When the (010) surface of Y2RhSn in P21/m (5.8 Å film) is calculated with PBEsol, the surface energy is 1.31 J/m².

We ran CHGNet 0.3.0 (machine-learned potential) on the (11-20) surface of La2ZnCrO6 in R-3 (5.5 Å film) and found that its surface energy is 0.59 J/m².

We ran PET-MAD-S 1.6 (machine-learned potential) on LaHfRh2(110) in P4/mmm, tetragonal (t_film = 9.2 Å) and found that its surface energy is 1.29 J/m².

We ran SevenNet-l3i5 (machine-learned potential) on K3Na2I5(010) in Immm, orthorhombic (t_film = 13.7 Å) and found that its surface energy is 0.05 J/m².

When Ni3Fe(0001) in P6_3/mmc, hexagonal (t_film = 6.0 Å) is calculated with PBEsol, the surface energy is 2.38 J/m².

When Nb2WTiO8(010) in Cmmm, orthorhombic (t_film = 10.3 Å) is calculated with r²SCAN, the surface energy is 1.13 J/m².

We ran r²SCAN on CoPt2(110) in I4/mmm, tetragonal (t_film = 9.6 Å) and found that its surface energy is 2.24 J/m².

When MgHgZnTe3(010) in Cm, monoclinic (t_film = 8.9 Å) is calculated with HSE06, the surface energy is 0.23 J/m².

We ran HSE03 on La2PtSe(11-20) in R-3m, rhombohedral (t_film = 12.4 Å) (remark: doubtful: it includes the strain energy of another functional's geometry) and found that its surface energy is 0.88 J/m².

When Fe3Ni4(010) in Immm, orthorhombic (t_film = 8.8 Å) is calculated with EAM (force field), the surface energy is 1.83 J/m².

We ran r²SCAN+D3(BJ) on Rh2Cu5(110) in C2/c, monoclinic (t_film = 8.3 Å) and found that its surface energy is 2.58 J/m².

We ran PBEsol on Pd2Au2Al(110) in I4/mmm, tetragonal (t_film = 8.2 Å) and found that its surface energy is 1.42 J/m².